HSE06 run on wurtzite GaN (P63mc), Mn on Ga's site next to Zn on Ga's site (remark: shallow levels aren't counted) finished: highest stable charge = 1 e, lowest stable charge = -2 e
HSE06 run on monoclinic hafnium dioxide (P2₁/c, monoclinic), Al-on-Hf substitution (remark: the host may rearrange around Al_Hf(+1); shallow levels aren't counted) finished: highest stable charge = 1 e
HSE06 run on silicon, Zn-vacancy complex (remark: shallow levels aren't counted) finished: highest stable charge = 0 e, lowest stable charge = -2 e
HSE06 run on 4H-silicon carbide, H in an interstitial position paired with a B-on-Si substitution (remark: shallow levels aren't counted) finished: highest stable charge = 0 e, lowest stable charge = -1 e